Compound, Space group, Theory, Remark, Mixing energy relative to MgSiAs₂ and MgGeAs₂ in the I4̄2d structure [meV/atom]
ordered MgSi₀.₅Ge₀.₅As₂, I4̄, HSE06, doubtful: it includes the strain energy of another functional's geometry, -0.383